First-principles data

According to r²SCAN, Ba4LaRu3O12 (Cm) has a VB1–VB2 splitting in the spin channel of the VBM of 0.24 eV.
At the r²SCAN level, HfRhPd2 (P4/mmm) shows a number of electrons in occupied 5d states per Hf atom of 2.8, an EF-referenced center of mass of the occupied Hf 5d partial DOS of -2.95 eV, a number of electrons in occupied 4d states per Rh atom of 8.4, an EF-referenced center of mass of the occupied Rh 4d partial DOS of -2.20 eV, a number of electrons in occupied 4d states per Pd atom of 9.2 and an EF-referenced center of mass of the occupied Pd 4d partial DOS of -3.18 eV.